DFT results

crystal & symmetry & theory & remark & E$_f$ [eV per atom] & experimental value \\
\hline
In$_3$NAs$_2$ & I$\bar{4}$m2 & MS0 & - & 0.02 & - \\
YCO3F & P-62m & SevenNet-0 (machine-learned potential) & - & -2.68 & - \\
AgNbWAl$_9$ & Fmm2 & HSE06 & - & -0.16 & - \\
Y$_3$Pd$_2$Zn & P4/mmm & HSE06 & - & -0.82 & - \\
In$_2$Al$_5$P$_3$Bi$_4$ & R3m & PBEsol & - & -0.02 & - \\
SrCaAuSb & F$\bar{4}$3m & HSE06 & - & -0.95 & - \\
BaAuH$_3$ & R3m & PBEsol & - & -0.38 & - \\
SnPbAuI$_7$ & P1 & rev-vdW-DF2 & - & -0.70 & - \\
LaYGaSn & Amm2 & LDA & - & -0.73 & - \\
GaB4N4Sb & Imm2 & PET-MAD-S 1.6 (machine-learned potential) & doubtful: it relaxed to a cell whose proportions differ from the given one's by over 8% & -0.26 & - \\
Ta2Pt & I4/mmm & r²SCAN & - & -0.46 & - \\
In$_2$SMoO$_8$ & Cmmm & r²SCAN & - & -1.45 & - \\
Mg3ZnSe4 & Amm2 & r²SCAN & - & -1.30 & - \\
Zr$_2$RuIn & P4/mmm & r²SCAN & - & -0.49 & - \\
Nb$_2$ZnGa$_5$ & Cmmm & HSE06 & - & -0.35 & - \\
YAlSi & P4/nmm & HSE06 & doubtful: it includes the strain energy of another functional's geometry & -0.56 & - \\
Zr$_3$AlC$_2$N$_2$ & P3m1 & HSE06 & doubtful: it includes the strain energy of another functional's geometry & -0.97 & - \\
Ga$_3$BN$_2$P$_2$ & P$\bar{4}$m2 & OFR2 & - & -0.39 & - \\
MgGaAlS$_2$Te$_2$ & P1 & SevenNet-0 (machine-learned potential) & - & -0.80 & - \\
CaTaP2 & R-3m & MS0 & doubtful: it includes the strain energy of another functional's geometry & -0.87 & - \\
Hg$_6$S$_5$Se & C222 & PBEsol & - & -0.20 & - \\
Na$_2$LiTl$_2$Br$_5$ & C2/m & HSE06 & - & -1.39 & - \\
CoAuSn$_4$ & P4/mmm & PET-OMat-S (machine-learned potential) & - & -0.09 & - \\
SrPt$_3$P & P4mm & PBEsol & - & -0.85 & - \\
ScZn$_2$ & P$\bar{3}$m1 & vdW-DF3-opt2 & - & -0.34 & - \\
niobium gallium carbide MAX phase & P6$_3$/mmc & PET-OMAD-S (machine-learned potential) & - & -0.61 & - \\
MgPt$_4$AgSb & P4/mmm & r²SCAN & - & -0.45 & - \\
Al2B4N3P3 & C222 & LDA & - & -0.55 & - \\
TiPt$_3$ & I4/mmm & HSE06 & - & -0.96 & - \\
NiAuCu$_2$ & R3m & r2SCAN+rVV10 & - & 0.14 & - \\
β-molybdic oxide & P2$_1$/c & BEEF-vdW & - & -1.98 & MoO3 (Pnma): formation enthalpy -744.6 kJ/mol (298 K) \\
Al2Se5 & I4/m & MS2 & doubtful: it includes the strain energy of another functional's geometry & -0.64 & - \\